Simulation summary

Crystal & Symmetry & System & Method & Remark & Result \\
\hline
MgInCrO$_{4}$ & Imma & - & r2SCAN & - & density 5.23 g/cm3; E$_{hull}$ (compound itself excluded from the hull) 65 meV/atom; cohesion energy 5.05 eV per atom \\
Sr$_{3}$RhZn$_{3}$ & C2/m & - & r2SCAN+rVV10 & - & shear modulus of elasticity 14 GPa; Young's modulus 38 GPa \\
Sr$_{3}$Co$_{2}$O$_{7}$ & Ccce & - & r2SCAN & - & density 5.68 g/cm3; E$_{hull}$ (compound itself excluded from the hull) 44 meV/atom; cohesion energy 5.05 eV per atom; N(E$_{F}$) 0.23 per eV per atom \\
orthorhombic NiGe (101) surface & - & no spin & r2SCAN & - & WF 4.94 eV \\
CaZrN2 & R-3m & (10-14) surface & r2SCAN+rVV10 & - & specific surface energy 1.28 J/m^2 \\
BiInO4 & P2/c & - & r2SCAN & - & shear modulus of elasticity 59 GPa; Young's modulus 156 GPa \\
Sr$_{2}$Hf$_{7}$O$_{16}$ & R$\bar{3}$ & - & r2SCAN+rVV10 & - & volume per atom 12.4 Å^3/atom \\
PrAgAs$_{2}$ & P4/nmm & - & r2SCAN+rVV10 & 4f moments left out & magnetic moment per atom 0.00 μ_B/atom \\
ScCu$_{2}$ (112) surface & I4/mmm & - & r2SCAN & - & specific surface energy 1.54 J/m^2 \\
tsumoite (BiTe) & - & (0001) facet & RPBE & - & RPBE ΔE$_{ads}$(*O) 2.00 eV \\
La$_{9}$Ni$_{5}$O$_{19}$ (100) surface & Fmm2 & - & r2SCAN & - & specific surface energy 0.95 J/m^2 \\
Ge3Se2S & Pnma & - & HSE06+D3 & - & formation energy from the elements -0.28 eV per atom \\
Ni5Ir6 & P-1 & - & r2SCAN & - & B$_{0}$ 292 GPa \\
Bi$_{4}$Se$_{2}$S & R$\bar{3}$m & - & r2SCAN+D4 & - & magnetic moment per atom 0.00 μ_B/atom \\
Y$_{3}$GeN$_{2}$ (21$\bar{3}$0) surface & P6$_{3}$/mmc & - & r2SCAN+rVV10 & - & specific surface energy 1.52 J/m^2 \\
RbNa$_{3}$Hg & P2$_{1}$/m & - & r2SCAN+rVV10 & - & formation energy from the elements -0.10 eV per atom \\
Sm$_{2}$C$_{2}$Te (111) surface & C2/m & - & r2SCAN & - & WF 2.98 eV \\
ZrS3 & P21/m & - & the study of doping limits (r2SCAN+rVV10, against HSE06's band edges) & - & depth of the n-type pinning level below the bottom of the conduction band -0.71 eV; lowest Fermi level attainable by p-type doping, referenced to the VBM -0.32 eV \\
Al2Sn(BO3)2F2 & I41/amd & - & HSE06 & - & calculated direct gap E$_{g}$^dir 5.35 eV; bandgap calculated with spin–orbit coupling (SOC) 5.31 eV; density 3.01 g/cm3; E$_{hull}$ (compound itself excluded from the hull) -21 meV/atom \\
Sc$_{2}$AlH$_{2}$ (0001) surface & P$\bar{3}$m1 & - & r2SCAN & - & specific surface energy 1.05 J/m^2 \\
HgSb2O6 & P-31m & - & r2SCAN & - & formation energy from the elements -1.28 eV per atom \\
LaFe3(BO3)4 & R32 & - & HSE06 & - & formation energy from the elements -2.40 eV per atom \\
Ag8Mg3Ga4WF28 & Pm & - & r2SCAN & - & volume per atom 13.0 Å^3/atom \\
Ru$_{3}$Rh$_{2}$ & P2$_{1}$/m & - & r2SCAN & - & shear modulus of elasticity 195 GPa; Young's modulus 485 GPa \\